crystal, symmetry, case, method, remark, result, observed
Fe2Ru3Co4Ni, Pm, -, PBEsol, -, heat of formation 0.16 eV atom⁻¹, -
La3Zn2Al, P4/mmm, "(110) surface, 5.2 Å film", optB88-vdW, doubtful: it includes the strain energy of another functional's geometry, specific surface energy 0.93 J m-2, -
BaSe2S, P-421m, "(100) surface, 10.6 Å film", PBEsol+D3(BJ), -, conduction band minimum below the vacuum level 3.92 eV, -
Y4PtIn3, -, "thin (110)-oriented layer, around 10 Å in thickness, indices relative to the ordered structure's axes, outermost Y exchanged for Lu", r2SCAN, -, mean density of states in a window of roughly ±0.2 eV centred on EF 0.650 states/eV per atom, -
CsCuCdSe2, C2/m, "neutral Cs monovacancy (V_Cs), 30 atoms per supercell, pure elements as reference", PBEsol, -, formation enthalpy 2.91 eV, -
MgTi2CuZn2CdSi2, Amm2, -, PET-MAD-S 1.6 (machine-learned potential), -, Hill-averaged shear modulus GH 48.06 GPa; polycrystalline Young's modulus (Hill) 124.7 GPa; frequency of the highest optical mode at Γ in the computed cell 335.7 cm-1; energy relative to the composition-weighted average of Mg3CuZn2CdSi2 and Ti3CuZn2CdSi2 in their Amm2 forms -14.94 meV per atom; ν (Hill average) 0.298; polycrystalline longitudinal sound velocity 5.417 km/s, -
YSc2Sb3, I4/mmm, -, OFR2, -, mean density of states in a window of roughly ±0.2 eV centred on EF 0.143 states/eV per atom, -
Ba5Sb2O2, C2/m, -, HSE06, -, atomic volume 34.2 Å3/atom, -
Sc2ZrAlC, P4/mmm, "neutral Zr monovacancy (V_Zr), 30 atoms per supercell, pure elements as reference", PBEsol, -, formation enthalpy 3.73 eV, -
Pt3SSe2Te3, Cm, -, rVV10, -, mean density of states in a window of roughly ±0.4 eV centred on EF 0.344 states/eV per atom, -
SrPtIn, -, "thin (001)-oriented layer, around 14 Å in thickness, indices relative to the ordered structure's axes, outermost Pt exchanged for Cu", HSE06, -, mean density of states in a window of roughly ±0.2 eV centred on EF 0.452 states/eV per atom, -
SnS2, I4_1/amd, "Sn-site Ca (Ca_Sn), 1/8 substitution", HSE06, -, calculated largest Eg near the Fermi energy 1.600 eV; calculated gap between the highest occupied and lowest unoccupied levels 0.000 eV, "undoped SnS2 (hexagonal, P-3m1): band gap 2.3 eV"
Tl3In2I5, C2/m, "In-site Cd (Cd_In), 1/6 substitution", r2SCANh, -, calculated gap between the highest occupied and lowest unoccupied levels 0.976 eV; cell spin magnetic moment 1 μB; max. atomic spin moment ms 0.497 μB, -
Mg3AuN, Pm-3m, "neutral Au monovacancy (V_Au), 40 atoms per supercell", HSE06, -, mean density of states in a window of roughly ±0.4 eV centred on EF 0.269 states/eV per atom, -
Hf2Ir2Co2ZnIn, P-4m2, -, PBEsol+DMFT, -, max. long-lived d moment (PM state) 0.493 μB; maximum instantaneous local moment of a d shell 1.467 μB; mass enhancement factor 1.747, -
Sr3Mg3Sn2O, P1, -, r2SCAN, -, bulk modulus K 32 GPa, -
ZrCu3, C2/m, "neutral Cu on the Zr site (Cu_Zr) (20-fold site), Zr-rich environment, 36 atoms per supercell", PET-OMAD-S (machine-learned potential), -, formation enthalpy 1.66 eV, -
CaZnGa3(100) slab, I-4m2, 8.3 Å thin film, r2SCAN+D4, -, mean density of states in a window of roughly ±0.2 eV centred on EF 0.357 states/eV per atom, -
BaRh2Ga5, C2/m, -, r2SCAN, -, atomic volume 19.9 Å3/atom, -
Hf4ZrC2N3, I4mm, -, HISS, -, mean density of states in a window of roughly ±0.2 eV centred on EF 0.194 states/eV per atom, -
PtCu4Ga(10-10) slab, P-3m1, 10.8 Å thin film, AM05, doubtful: it includes the strain energy of another functional's geometry, specific surface energy 1.75 J m-2, -
Sc3RuCo2Sn3, P-62m, -, PBEsol, -, calculated bandgap 0.00 eV, -
AgZnInSe3, Cm, -, r2SCAN, doubtful, hole effective mass (harmonic mean over directions) 0.836 m0, -
Pb4Cd2Se5Te(10-10) slab, P-3m1, 3.7 Å thin film, PBEsol, -, IP 4.94 eV, -